DFT results

r2SCANh run on CsO8P2Ru (No. 147) finished: volume per atom = 15 A^3/atom
r²SCAN run on CsCl-type InLa finished: shear modulus μ = 22 GPa, tensile modulus = 58 GPa